Calculated properties

According to r2SCAN, a Zn atom (bonded to 4 O; 2.95 Å from the defect) at an O vacancy holding one H (charge +1; as H on metal; the missing O was bonded to 1 In, 1 Ga and 1 Zn; nearest metals In at 1.8 Å, Zn at 2.5 Å, Ga at 2.6 Å, In at 3.2 Å and Zn at 3.4 Å) in amorphous InGaZnO_x (In/Ga/Zn molar ratio 1/1/4) (remark: such values missed their lab check; a learned potential made the glass) has a ⁶⁷Zn NQCC (C_Q) of 26.0 MHz and a ηQ of 0.23.
According to LAK on r2SCAN geometries, a Zn atom (bonded to 4 O; 3.87 Å from the defect) at interstitial H (charge +1; as a hydroxyl; nearest metals Ga at 2.3 Å, Ga at 2.5 Å, Ga at 2.6 Å, In at 2.7 Å and In at 3.5 Å) in amorphous InGaZnO_x (In/Ga/Zn molar ratio 2/2/1) (remark: such values missed their lab check; a learned potential made the glass; includes a lasting rearrangement of the glass) has a ⁶⁷Zn NQCC (C_Q) of 27.3 MHz.
According to r2SCAN, a Zn atom (bonded to 4 O; 3.66 Å from the defect) at interstitial H (charge +1; as a hydroxyl; nearest metals Ga at 2.3 Å, Ga at 2.5 Å, In at 3.2 Å, Ga at 3.4 Å and In at 3.5 Å) in a-InGaZnO4 (cooling rate 270 K/ps) (remark: such values missed their lab check; a learned potential made the glass; includes a lasting rearrangement of the glass) has a ⁶⁷Zn NQCC (C_Q) of 18.8 MHz and a ηQ of 0.87.
At the HSE06 on r2SCAN geometries level, a Zn atom (bonded to 4 O; 3.95 Å from the defect) at interstitial H (charge -1; as a hydroxyl; nearest metals Ga at 2.4 Å, Zn at 2.6 Å, In at 2.7 Å, In at 2.7 Å and Zn at 3.0 Å) in amorphous InGaZnO_x (In/Ga/Zn molar ratio 1/3/6) (remark: such values missed their lab check; a learned potential made the glass; metals trap two of the electrons, and in HSE06 such forms are almost never as stable as charge +1) shows a ⁶⁷Zn NQCC (C_Q) of 15.4 MHz.
According to LAK on r2SCAN geometries, a Zn atom (bonded to 4 O at 1.96 to 2.03 Å) in amorphous InGaZnO_x (In/Ga/Zn molar ratio 4/2/3) (defect-free, quenched sample 5) (remark: such values missed their lab check; a learned potential made the glass) has a ⁶⁷Zn NQCC (C_Q) of -13.1 MHz.
At the LAK on r2SCAN geometries level, a Zn atom (bonded to 4 O; 3.34 Å from the defect) at an O vacancy (charge 0; the missing O was bonded to 3 In and 1 Ga; nearest metals In at 1.4 Å, Ga at 2.1 Å, In at 2.3 Å, In at 2.6 Å and Zn at 3.3 Å) in amorphous In-Ga-Zn oxide (In:Ga:Zn = 3:2:1) (remark: such values missed their lab check; a learned potential made the glass; it may ionize in a larger cell) shows a ⁶⁷Zn NQCC (C_Q) of 24.5 MHz.
According to LAK on r2SCAN geometries, a Zn atom (bonded to 5 O at 1.98 to 2.43 Å) in amorphous InGaZnO_x (In/Ga/Zn molar ratio 5/1/6) (defect-free, quenched sample 4) (remark: such values missed their lab check; a learned potential made the glass) has a ⁶⁷Zn NQCC (C_Q) of 24.8 MHz.
According to HSE06 on r2SCAN geometries, a Zn atom (bonded to 4 O; 2.97 Å from the defect) at an O vacancy holding one H (charge +1; as H on metal; the missing O was bonded to 1 In, 1 Ga and 2 Zn; nearest metals Ga at 1.7 Å, In at 2.2 Å, Zn at 2.9 Å, Zn at 3.0 Å and Zn at 3.0 Å) in amorphous InGaZnO_x (In/Ga/Zn molar ratio 3/1/2) (remark: such values missed their lab check; a learned potential made the glass; includes a lasting rearrangement of the glass) has a ⁶⁷Zn NQCC (C_Q) of 28.3 MHz.
At the HSE06 on r2SCAN geometries level, a Zn atom (bonded to 4 O; 3.27 Å from the defect) at interstitial H (charge +1; as a hydroxyl; nearest metals Zn at 2.5 Å, Zn at 2.5 Å, Zn at 2.7 Å, Zn at 2.9 Å and Zn at 3.2 Å) in a-Ga-Zn-O (cation ratio Ga:Zn = 1:2) (remark: such values missed their lab check; a learned potential made the glass; includes a lasting rearrangement of the glass) shows a ⁶⁷Zn NQCC (C_Q) of -34.2 MHz.
At the r2SCAN level, a Zn atom (bonded to 4 O at 1.90 to 2.01 Å) (the higher in coupling of 2 such) in a-Ga-Zn-O (cation ratio Ga:Zn = 1:5) (defect-free, quenched sample 2) (remark: such values missed their lab check; a learned potential made the glass) shows a ⁶⁷Zn NQCC (C_Q) of -12.5 MHz and a ηQ of 0.33.
According to r2SCAN, a Zn atom (bonded to 3 O at 1.86 to 1.92 Å) in amorphous InGaZnO_x (In/Ga/Zn molar ratio 2/1/1) (defect-free, quenched sample 7) (remark: such values missed their lab check; a learned potential made the glass) has a ⁶⁷Zn NQCC (C_Q) of 51.5 MHz and a ηQ of 0.43.
At the LAK on r2SCAN geometries level, a Zn atom (bonded to 4 O at 1.90 to 2.09 Å) in amorphous InGaZnO_x (In/Ga/Zn molar ratio 1/1/2) (defect-free, quenched sample 5) (remark: such values missed their lab check; a learned potential made the glass) shows a ⁶⁷Zn NQCC (C_Q) of 23.2 MHz.
At the r2SCAN level, a Zn atom (neighbours O at 1.94, 2.01 and 2.05 Å; H at 1.64 Å; nearest metal In at 3.10 Å; 1.64 Å from the defect) at an O vacancy holding one H (charge -1; as H on metal; the missing O was bonded to 2 In and 2 Zn; nearest metals Ga at 1.6 Å, In at 1.6 Å, Zn at 2.1 Å, Ga at 3.2 Å and Zn at 3.4 Å) in amorphous In-Ga-Zn oxide (In:Ga:Zn = 3:1:1) (remark: such values missed their lab check; a learned potential made the glass; it may ionize in a larger cell; metals trap two of the electrons, and in HSE06 such forms are almost never as stable as charge +1; the sign means little, as η is near 1) shows a ⁶⁷Zn NQCC (C_Q) of 18.7 MHz and a ηQ of 0.93.
According to r2SCAN with semicore states, a Zn atom (bonded to 6 O at 2.00 to 2.46 Å) in amorphous InGaZnO_x (In/Ga/Zn molar ratio 2/3/1) (defect-free, quenched sample 1) (remark: such values missed their lab check; a learned potential made the glass) has a ⁶⁷Zn NQCC (C_Q) of 22.2 MHz.
At the LAK on r2SCAN geometries level, a Zn atom (bonded to 4 O and 1 H; to 4 O without the defect; 1.82 Å from the defect) at an O vacancy holding two H (charge +2; as one H on metal and a hydroxyl; the missing O was bonded to 2 Ga and 1 Zn; nearest metals Ga at 1.7 Å, Zn at 1.9 Å, Ga at 2.5 Å, Ga at 3.1 Å and In at 3.5 Å) in amorphous In-Ga-Zn oxide (In:Ga:Zn = 1:3:2) (remark: such values missed their lab check; a learned potential made the glass) shows a ⁶⁷Zn NQCC (C_Q) of 14.2 MHz.
According to LAK on r2SCAN geometries, a Zn atom (bonded to 5 O; 3.66 Å from the defect) at interstitial H (charge -1; as a hydroxyl; nearest metals Zn at 2.6 Å, Zn at 2.6 Å, Zn at 2.6 Å, Zn at 2.7 Å and Zn at 2.7 Å) in a-Ga-Zn-O (cation ratio Ga:Zn = 2:1) (remark: such values missed their lab check; a learned potential made the glass; metals trap two of the electrons, and in HSE06 such forms are almost never as stable as charge +1; includes a lasting rearrangement of the glass) has a ⁶⁷Zn NQCC (C_Q) of 25.8 MHz.
At the r2SCAN with semicore states level, a Zn atom (bonded to 5 O at 1.94 to 2.24 Å) in amorphous InGaZnO_x (In/Ga/Zn molar ratio 2/1/3) (defect-free, quenched sample 2) (remark: such values missed their lab check; a learned potential made the glass; the sign means little, as η is near 1) shows a ⁶⁷Zn NQCC (C_Q) of 14.1 MHz.
According to r2SCAN, a Zn atom (bonded to 4 O; 2.75 Å from the defect) at an O vacancy holding two H (charge +2; as one H on metal and a hydroxyl; the missing O was bonded to 3 In and 1 Zn; nearest metals Zn at 2.1 Å, In at 2.1 Å, In at 2.2 Å, In at 2.7 Å and Zn at 2.8 Å) in a-In-Zn-O (cation ratio In:Zn = 1:3) (remark: such values missed their lab check; a learned potential made the glass) has a ⁶⁷Zn NQCC (C_Q) of 16.4 MHz and a ηQ of 0.56.
At the r2SCAN with semicore states level, a Zn atom (bonded to 4 O at 1.91 to 2.06 Å) in a-Ga-Zn-O (cation ratio Ga:Zn = 5:1) (defect-free, quenched sample 2) (remark: such values missed their lab check; a learned potential made the glass) shows a ⁶⁷Zn NQCC (C_Q) of -25.1 MHz.
At the r2SCAN level, a Zn atom (bonded to 4 O at 1.89 to 2.00 Å) in amorphous InGaZnO_x (In/Ga/Zn molar ratio 5/1/3) (defect-free, quenched sample 1) (remark: such values missed their lab check; a learned potential made the glass) shows a ⁶⁷Zn NQCC (C_Q) of 21.2 MHz and a ηQ of 0.63.
At the HSE06 on r2SCAN geometries level, a Zn atom (bonded to 5 O; to 4 O without the defect; 1.73 Å from the defect) at an O vacancy (charge +2; the missing O was bonded to 4 Zn; nearest metals Zn at 1.7 Å, Zn at 2.1 Å, Zn at 2.9 Å, Zn at 2.9 Å and Zn at 3.0 Å) in a-In-Zn-O (cation ratio In:Zn = 1:5) (remark: such values missed their lab check; a learned potential made the glass) shows a ⁶⁷Zn NQCC (C_Q) of 9.2 MHz.